DFT-HSE06 predicts that ZrTa2Ir2Ga2 (R-3m) (remark: doubtful: it includes the strain energy of another functional's geometry) has an E_f of -0.7 eV/atom.
r²SCAN+SOC gives the (10-10) surface of SrPtIn (P-62m) (19.7 Å film) a work function of 2.5 eV.